strontium zirconium nitride (SrZrN2) (space group R-3m, #166), +1.2% biaxial strain in the (0001) plane / r2SCAN0 / theoretical band-gap energy 2.1 eV
Pb3ZnSTe3 (space group R3m, #160), on the lattice of Pb3CdSTe3 / DFT-r2SCAN (remark: doubtful: a control may not isolate what it is meant to, or may not be quite as described) / theoretical lowest direct bandgap 0.905 eV
Ga3VO7 (space group R3m), +2% biaxial strain in the (11-20) plane / DFT-PBEsol / theoretical lowest direct bandgap 3.318 eV
trinickel silicide (space group I4/mmm, #139) / DFT-PBEsol / min. optical phonon freq. at Γ (imag. as negative) 193.8 cm⁻¹
AgHg2InS4 (space group I-42m), +1% uniaxial strain along [001] / r2SCAN+SOC / E_strain 0.184 meV/atom / uniaxial stress (tension positive) 0.238 GPa
SiAsS (space group P-1, #2), +2.4% uniaxial strain along [100], other dimensions held / HSE06+D3 / min. optical phonon freq. at Γ (imag. as negative) 112.4 cm⁻¹
Sr2Bi2O7 (space group Imma) / DFT-HSE06 / min. optical phonon freq. at Γ (imag. as negative) 54.10 cm⁻¹
cesium potassium zinc phosphide (Cs2K2ZnP2) (space group R-3m, #166) / DFT-r2SCAN / ΔH_f -0.5 eV atom⁻¹
In6NP4As (space group R3, #146), -2% biaxial strain in the (0001) plane / DFT-PBEsol / E_strain 8.819 meV/atom / mean biaxial stress (tension positive) -3.044 GPa
Ir2GaAl intermetallic (space group P4/mmm, #123) / DFT-r2SCAN / ΔH_f -0.7 eV atom⁻¹
Zr2RuIn intermetallic (space group P4/mmm, #123) / optB86b-vdW / ΔH_f -0.4 eV atom⁻¹
Au2Cu3In intermetallic (space group P-62m, #189) / DFT-r2SCAN / ΔH_f 0.0 eV atom⁻¹
BeCu2Br4 (space group I-42m) / PBEsol+D3(BJ) / theoretical band-gap energy 1.7 eV
Al4TeSeS2 (space group R3m, #160), at 1 GPa / r2SCAN+D3(BJ) (remark: without LO-TO splitting) / top zone-centre optical mode 477 cm⁻¹
indium gallium aluminum nitride (InGaAl2N4) (space group Amm2, #38) / DFT (LDA) / theoretical band-gap energy 1.7 eV
Hf2VS2Se3Te (space group Cm) / DFT-r2SCAN (remark: doubtful: it includes the strain energy of another functional's geometry) / ΔH_f -1.1 eV atom⁻¹
TaIr intermetallic (space group P4/mmm, #123) / DFT-PBEsol / stiffness matrix element C13 220.4 GPa / stiffness matrix element C33 501.4 GPa / stiffness matrix element C44 150.8 GPa / isotropically averaged Drude plasma energy 7.668 eV / ab-plane unscreened plasma frequency 7.694 eV / c-axis Drude plasma frequency 7.617 eV
CsRbCa2Bi2 intermetallic (space group P4mm, #99) / DFT-HSE06 / theoretical band-gap energy 1.5 eV
tin molybdenum telluride (SnMoTe4) (space group P-6m2, #187), on the lattice of TiMoTe4 / DFT (LDA) / theoretical band-gap energy 0.0 eV
BeHgGe2P4 (space group I-4, #82) / HISS / volume 19 Å³/atom
antimony triselenide (space group R-3c, #167) / MS2 / theoretical lowest direct bandgap 0.678 eV; vs measured: Sb2Se3 (phase not stated): smallest direct gap 1.17 eV (polycrystal, stoichiometric)
ZrRhSb (space group F-43m), +1.5% biaxial strain in the (110) plane, other dimensions held / DFT-r2SCAN / average nearest-neighbor distance ⟨d_NN⟩ 2.744 angstrom / shortest center-to-vertex distance in the Rh coordination polyhedron 2.742 angstrom / longest Rh bond length in the first coordination shell 2.767 angstrom
Al4PAsSb2 (space group R3m, #160) / DFT-PBEsol / speed of sound (shear waves, polycrystal) 3.003 km/s / Θ_D (elastic) 339.3 K
BaLi2Se2 (space group I4/mmm) / DFT-PBEsol (remark: doubtful) / effective mass of electrons 0.45 mₑ